Calculated properties

rev-vdW-DF2 predicts that NH2(ads) on clean Pt(111) (coverage 0.94 per nm², intact) has a minimum N-Pt distance between adsorbate N and surface Pt of 2.07 Å.